Simulation summary

crystal  system  functional  Bader charge of the reacting Mo atom at the transition state [e]  Bader charge of the reacting Si atom at the transition state [e]  Bader charge of the reacting H atom at the transition state [e]
bare Mo(110)  reaction SiH3(NiPr2) → SiH2(NiPr2)* + H* (SiH3(NiPr2) = (diisopropylamino)silane) at a full inhibitor layer of aniline (bound by aniline → C6H6N* + ½ H2; 2.6 per nm²), 1.54 nm² cell  r2SCAN+rVV10  0.19  2.12  -0.37